First-principles data

crystal & symmetry & case & functional & separation of the neighboring tantalum atoms pulled apart most when sheared to 0% strain [Å] & separation of the neighboring tantalum atoms pulled apart most when sheared to 1.4% strain [Å] & separation of the neighboring tantalum atoms pulled apart most when sheared to 3.5% strain [Å] & separation of the neighboring tantalum atoms pulled apart most when sheared to 7% strain [Å] & separation of the neighboring tantalum atoms pulled apart most when sheared to 10.5% strain [Å] & separation of the neighboring tantalum atoms pulled apart most when sheared to 14% strain [Å] \\
\hline
tantalum (Ta) & Im-3m & under (112)[-1-11] shear, all other stress components relaxed & r2SCAN meta-GGA & 3.303 & 3.327 & 3.365 & 3.426 & 3.489 & 3.542 \\